[DFT-PBE] NiAl (nickel monoaluminide) (R-3m, #166), started as CuPt type: calculated band gap = 0.00 eV [experiment: NiAl (CsCl structure, Pm-3m): band gap = 0 eV (metallic, no gap)]
[revPBE] SiSn (C2/c), -1% biaxial strain in the (001) plane: calculated band gap = 0.30 eV